optB88-vdW//rev-vdW-DF2 gives the reaction Cu(hfac)(vtms)(g) + 1/2 CH3CH2OH(g) → Cu(s) + Hhfac(g) + vtms(g) + 1/2 CH3CHO(g) (Hhfac: hexafluoroacetylacetone (enol), hfac: hexafluoroacetylacetonate, vtms: vinyltrimethylsilane, SiC5H12) (remark: this method missed its lab check, putting depositions too far uphill) a ΔE_rxn (electronic) of 0.49 eV, a free energy change of the reaction at 200 °C, 1 bar of each gas of -0.47 eV, a free energy change of the reaction at 300 °C, 1 bar of each gas of -0.66 eV and a free energy change of the reaction at 400 °C, 1 bar of each gas of -0.83 eV.

optB88-vdW//rev-vdW-DF2 predicts that the 1:3 reaction of gaseous TiF4 and Si2H6 yielding one formula unit of solid TiSi2 plus SiF4(g), 3 H2(g) and 3 SiH4(g) (remark: this method missed its lab check, putting depositions too far uphill) has a ΔE_rxn (electronic) of -1.46 eV, a free energy change of the reaction at 200 °C, 1 bar of each gas of -2.73 eV, a free energy change of the reaction at 300 °C, 1 bar of each gas of -2.96 eV and a free energy change of the reaction at 400 °C, 1 bar of each gas of -3.20 eV.

optB88-vdW//rev-vdW-DF2 gives the reaction Ni(Me-amd)2(g) + 4 NH3(g) → Ni(s) + 8 HCN(g) + 11 H2(g) (Me-amd: N,N'-dimethylacetamidinate) (remark: this method missed its lab check, putting depositions too far uphill) a ΔE_rxn (electronic) of 14.57 eV, a free energy change of the reaction at 200 °C, 1 bar of each gas of 2.78 eV, a free energy change of the reaction at 300 °C, 1 bar of each gas of 0.90 eV and a free energy change of the reaction at 400 °C, 1 bar of each gas of -1.00 eV.

optB88-vdW//rev-vdW-DF2 gives the formation of solid tungsten from WOCl4(g) and 4/3 NH3(g) with evolution of 2/3 N2(g), 1/2 O2(g) and 4 HCl(g) (remark: this method missed its lab check, putting depositions too far uphill) a ΔE_rxn (electronic) of 5.13 eV, a free energy change of the reaction at 200 °C, 1 bar of each gas of 2.91 eV, a free energy change of the reaction at 300 °C, 1 bar of each gas of 2.54 eV and a free energy change of the reaction at 400 °C, 1 bar of each gas of 2.16 eV.

rev-vdW-DF2 predicts that the reaction 1/2 [Cu(Me-amd)]2(g) + 7/6 [AlI3]2(g) + 7/2 H2(g) → CuAl2(s) + 1/3 AlH2(Me-amd)(g) + 2/3 CH3CHNCH3(g) + 2/3 HCN(g) + 7 HI(g) (Me-amd: N,N'-dimethylacetamidinate) (remark: this method missed its lab check, putting depositions too far uphill) has a ΔE_rxn (electronic) of 7.59 eV, a free energy change of the reaction at 200 °C, 1 bar of each gas of 4.48 eV, a free energy change of the reaction at 300 °C, 1 bar of each gas of 3.92 eV and a free energy change of the reaction at 400 °C, 1 bar of each gas of 3.37 eV.

RPBE//rev-vdW-DF2 predicts that the reaction 3/7 Mo5Si3(s) + SiH3CH3(g) → 8/7 MoSi2(s) + MoC(s) + 3 H2(g) (remark: not checked against measurements) has a ΔE_rxn (electronic) of 0.47 eV, a free energy change of the reaction at 200 °C, 1 bar of each gas of -0.71 eV, a free energy change of the reaction at 300 °C, 1 bar of each gas of -0.89 eV and a free energy change of the reaction at 400 °C, 1 bar of each gas of -1.07 eV.

optB88-vdW//rev-vdW-DF2 gives the reaction Co(EtCp)2(g) + 5/3 (CH3)2NNH2(g) → Co(s) + 7 C2H4(g) + 10/3 HCN(g) (remark: this method missed its lab check, putting depositions too far uphill) a ΔE_rxn (electronic) of 6.41 eV, a free energy change of the reaction at 200 °C, 1 bar of each gas of -0.40 eV, a free energy change of the reaction at 300 °C, 1 bar of each gas of -1.66 eV and a free energy change of the reaction at 400 °C, 1 bar of each gas of -2.91 eV.

r2SCAN+rVV10//rev-vdW-DF2 gives the reaction 7 Al(CH3CH(CH2)CH3)3(g) + 2 Ni(CH2CHCH2)2(g) → Ni2Al3(s) + 4 Al(CH3CH(CH2)CH3)2(CH2CHCH2)(g) + 13 CH3C(CH2)CH3(g) + 13/2 H2(g) (remark: this method missed its lab check, putting depositions too far uphill) a ΔE_rxn (electronic) of 5.23 eV, a free energy change of the reaction at 200 °C, 1 bar of each gas of -6.71 eV, a free energy change of the reaction at 300 °C, 1 bar of each gas of -8.84 eV and a free energy change of the reaction at 400 °C, 1 bar of each gas of -10.97 eV.

optB88-vdW//rev-vdW-DF2 predicts that the reaction MoBr4(g) + 1/2 N2H4(g) → MoN(s) + 2 Br2(g) + H2(g) (remark: this method missed its lab check, putting depositions too far uphill) has a ΔE_rxn (electronic) of 1.49 eV, a free energy change of the reaction at 200 °C, 1 bar of each gas of 0.61 eV, a free energy change of the reaction at 300 °C, 1 bar of each gas of 0.48 eV and a free energy change of the reaction at 400 °C, 1 bar of each gas of 0.35 eV.

RPBE//rev-vdW-DF2 predicts that the reaction Co(iPr-amd)2(g) + 4 SiH3Cl(g) → CoSi2(s) + 2 HiPr-amd(g) + 2 SiCl2(g) + 5 H2(g) (HiPr-amd: N,N'-diisopropylacetamidine, iPr-amd: N,N'-diisopropylacetamidinate) (remark: this method missed its lab check, putting depositions too far uphill) has a ΔE_rxn (electronic) of -0.63 eV, a free energy change of the reaction at 200 °C, 1 bar of each gas of -3.19 eV, a free energy change of the reaction at 300 °C, 1 bar of each gas of -3.70 eV and a free energy change of the reaction at 400 °C, 1 bar of each gas of -4.21 eV.

rev-vdW-DF2 gives the reaction 5 AlH3(N(CH3)3)(g) + ZrBr4(g) → ZrAl3(s) + 2 AlHBr2(g) + 5 N(CH3)3(g) + 13/2 H2(g) (remark: this method missed its lab check, putting depositions too far uphill) a ΔE_rxn (electronic) of 0.37 eV, a free energy change of the reaction at 200 °C, 1 bar of each gas of -4.36 eV, a free energy change of the reaction at 300 °C, 1 bar of each gas of -5.27 eV and a free energy change of the reaction at 400 °C, 1 bar of each gas of -6.18 eV.

optB88-vdW//rev-vdW-DF2 gives the reaction ScCp2Cl(g) + SiH3CH3(g) → ScSi(s) + 29/14 CpH(g) + 9/14 CH4(g) + HCl(g) (remark: this method missed its lab check, putting depositions too far uphill) a ΔE_rxn (electronic) of 2.83 eV, a free energy change of the reaction at 200 °C, 1 bar of each gas of 1.81 eV, a free energy change of the reaction at 300 °C, 1 bar of each gas of 1.59 eV and a free energy change of the reaction at 400 °C, 1 bar of each gas of 1.38 eV.

optB88-vdW//rev-vdW-DF2 predicts that the formation of solid Rh and gaseous 4 POF3 + 9/2 O2 + 1/2 H2O from gas-phase RhH(PF3)4 + 9/2 O3 (remark: this method missed its lab check, putting depositions too far uphill) has a ΔE_rxn (electronic) of -16.54 eV, a free energy change of the reaction at 200 °C, 1 bar of each gas of -18.66 eV, a free energy change of the reaction at 300 °C, 1 bar of each gas of -19.12 eV and a free energy change of the reaction at 400 °C, 1 bar of each gas of -19.56 eV.

rev-vdW-DF2 gives the overall reaction HfF4(g) + (4/3) Si3H8(g) = HfSi2(s) + 2 SiF2(g) + (16/3) H2(g) (remark: this method missed its lab check, putting depositions too far uphill) a ΔE_rxn (electronic) of 1.86 eV, a free energy change of the reaction at 200 °C, 1 bar of each gas of -0.99 eV, a free energy change of the reaction at 300 °C, 1 bar of each gas of -1.53 eV and a free energy change of the reaction at 400 °C, 1 bar of each gas of -2.06 eV.

RPBE//rev-vdW-DF2 gives the reaction Cu(acac)2(g) + 5/2 [AlH(CH3)2]2(g) → CuAl(s) + 2 Al(acac)(CH3)2(g) + 2 Al(CH3)3(g) + 5/2 H2(g) (acac: acetylacetonate) (remark: this method missed its lab check, putting depositions too far uphill) a ΔE_rxn (electronic) of -3.72 eV, a free energy change of the reaction at 200 °C, 1 bar of each gas of -5.72 eV, a free energy change of the reaction at 300 °C, 1 bar of each gas of -6.10 eV and a free energy change of the reaction at 400 °C, 1 bar of each gas of -6.49 eV.

r2SCAN+rVV10//rev-vdW-DF2 gives the reaction 3 NiCp(NO)(g) + AlCl3(g) → Ni3Al(s) + 6 C2H2(g) + 3 CO(g) + 3/2 N2(g) + 3 HCl(g) (remark: this method missed its lab check, putting depositions too far uphill) a ΔE_rxn (electronic) of 11.93 eV, a free energy change of the reaction at 200 °C, 1 bar of each gas of 3.76 eV, a free energy change of the reaction at 300 °C, 1 bar of each gas of 2.26 eV and a free energy change of the reaction at 400 °C, 1 bar of each gas of 0.76 eV.

RPBE//rev-vdW-DF2 gives the reaction 2 MoF5(g) + 10/3 (CH3)2NNH2(g) → Mo2N(s) + 10/3 CH3NCH2(g) + 7/6 N2(g) + 10 HF(g) (remark: this method missed its lab check, putting depositions too far uphill) a ΔE_rxn (electronic) of 1.60 eV, a free energy change of the reaction at 200 °C, 1 bar of each gas of -5.08 eV, a free energy change of the reaction at 300 °C, 1 bar of each gas of -6.32 eV and a free energy change of the reaction at 400 °C, 1 bar of each gas of -7.58 eV.

r2SCAN+rVV10//rev-vdW-DF2 gives the reaction Mo(PF3)6(g) + 4 Si2Cl6(g) → MoSi2(s) + 6 SiCl4(g) + 6 PF3(g) (remark: this method missed its lab check, putting depositions too far uphill) a ΔE_rxn (electronic) of 2.26 eV, a free energy change of the reaction at 200 °C, 1 bar of each gas of -3.21 eV, a free energy change of the reaction at 300 °C, 1 bar of each gas of -4.23 eV and a free energy change of the reaction at 400 °C, 1 bar of each gas of -5.22 eV.